Computed values

With B2GP-PLYP-D3(BJ)//ωB97X-D3(BJ), we obtain for the gas-phase ion-pair formation e⁻ + V(OH)(OEt)3 → V(OH)(OEt)2⁺ + OEt⁻ + e⁻ (remark: not checked against measurements) a thermochemical threshold energy at 0 K of 8.50 eV.